Simulation summary

| Crystal | Space group | Method | Result |
|---|---|---|---|
| Ti4TaIr intermetallic | C2/m | DFT-r2SCAN | DOS at EF 1.08 per eV per atom |
| TiCr2La2RaO9 | Cmmm | r2SCAN+U shifted to the HSE06 gap | na(589 nm) 2.33; nb(589 nm) 2.36; refractive index for 589 nm light polarised parallel to the c-axis 2.32 |